First-principles data

With DFT (PBEsol), we obtain for Hf₄AgSnN₂ (P6̄m2) (remark: without LO-TO splitting) a top optical phonon of 527 cm-1.
Calculations on Pt₄S₃Se₅ (P3m1) (+1% equibiaxial strain in (0001)) with r2SCAN+D3(BJ) (remark: without LO-TO splitting) yield a top optical phonon of 316 cm-1.
Calculations on Ga₂Al₂N₃P (P3m1) (+0.8% equibiaxial strain in (0001)) with r2SCAN meta-GGA (remark: without LO-TO splitting) yield a top optical phonon of 742 cm-1.
Calculations on RbYTe₂ (R3m) with PET-OMat-S (machine-learned potential) (remark: without LO-TO splitting) yield a top optical phonon of 173 cm-1.
With HSE06 hybrid DFT, we obtain for Zr₄PdAu (I422) (at the lattice parameters of Zr₄PdCu) (remark: without LO-TO splitting) a top optical phonon of 251 cm-1.
With PET-OMAD-S (machine-learned potential), we obtain for lanthanum copper oxysulfide (LaCuOS) (P4/nmm) (remark: without LO-TO splitting) a top optical phonon of 402 cm-1.
Calculations on PbBrI (R3̄m) (+2% equibiaxial strain in (0001)) with PET-OMAD-S+D3(BJ) (machine-learned potential) (remark: without LO-TO splitting) yield a top optical phonon of 129 cm-1.
Calculations on WPt2 (Immm) (at 4 GPa) with r2SCAN meta-GGA (remark: without LO-TO splitting) yield a top optical phonon of 193 cm-1.
Calculations on PtRhCu₂ (Cmmm) with PET-OMat-S (machine-learned potential) (remark: without LO-TO splitting) yield a top optical phonon of 244 cm-1.
With DFT (PBEsol), we obtain for Na3WO3F3 (R3) (+2.4% uniaxial strain along [0001], other dimensions held) (remark: without LO-TO splitting) a top optical phonon of 909 cm-1.
Calculations on In₄AlSb₅ (I4̄m2) (sheared by +2.25% between the [110] and [001] axes) with DFT (PBEsol) (remark: without LO-TO splitting) yield a top optical phonon of 299 cm-1.
Calculations on La4Pd2Zn2BC (I4/mmm) with HSE06 hybrid DFT (remark: without LO-TO splitting) yield a top optical phonon of 788 cm-1.
With PET-MAD-S 1.6 (machine-learned potential), we obtain for Ba2Zn4Al2SiGe (Amm2) (-2.25% uniaxial strain along [001]) (remark: without LO-TO splitting) a top optical phonon of 349 cm-1.
With HSE06 hybrid DFT, we obtain for MgCu₂SiSeTe₃ (Cm) (+2.25% equibiaxial strain in (001)) (remark: without LO-TO splitting) a top optical phonon of 378 cm-1.
With DFT (PBEsol), we obtain for Sr₃Al₂As₄ (C2/c) (pressure: 1 GPa) (remark: without LO-TO splitting) a top optical phonon of 351 cm-1.
Calculations on MgCd₂HgTe₄ (P4̄2m) (pressure: 1 GPa) with SG4 (remark: without LO-TO splitting) yield a top optical phonon of 259 cm-1.